Formula; Space group; Case; Method; Remark; Result
CTa; #225; Os impurity, Δμi ≤ 0 and vacancy E_f ≥ 0 as the only bounds on the rich limits, no limits from other compounds; RPBE on r2SCAN geometries; the same calculation in r2SCAN missed its lab check; "equilibrium activation energy for diffusion by the Ta vacancy mechanism, relative to its most stable site (Ta-rich limit) 6.69 eV; Q (V_C mechanism, equilibrium, Ta-rich, from the most stable site) 5.58 eV; Q (V_Ta mechanism, equilibrium, C-rich, from the most stable site) 6.28 eV; equilibrium activation energy for diffusion by the C vacancy mechanism, relative to its most stable site (C-rich limit) 6.82 eV"
amorphous Ga-Zn-O with Ga:Zn = 5:1; -; "Ga atom (neighbours O at 1.82, 1.86 and 1.87 Å; nearest metal Ga at 3.13 Å; 1.76 Å from the defect) with the most spin in its sphere at an O vacancy with one H 2.3 Å away (charge 0; as H on metal; the missing O was bonded to 3 Ga; the metals nearest to the vacant site are Ga at 1.8 Å, Ga at 2.0 Å, Ga at 2.2 Å, Ga at 3.1 Å and Zn at 3.4 Å)"; LAK on r2SCAN geometries; "a learned potential made the glass; this form is never the stable one in HSE06"; "l = 0 component of the spin population in the atom's PAW augmentation sphere 0.103 electrons; atomic p spin population (PAW sphere) 0.116 electrons; nd↑ − nd↓ in the atom's PAW sphere 0.004 electrons"
Al₃Ru₂; #139; vacancy-mediated migration of Hf, Al-site substitutional–vacancy pair, vacancy also on the Al site; RPBE on r2SCAN geometries; "the same calculation in r2SCAN missed its lab check; a lower, disordered structure isn't counted; an upper bound"; extrinsic diffusion activation energy (fixed vacancy concentration) 1.29 eV
hcp-Ru STGB (20-21)[1-210] with Mg solute; -; 0.72 nm² per solute atom; r2SCAN meta-GGA; "not checked against measurements; the host has moments that may be an artifact"; segregation energy to the free surface, referenced to a substitutional solute in bulk Ru, most favourable site on either fracture surface (negative favours segregation) -2.00 eV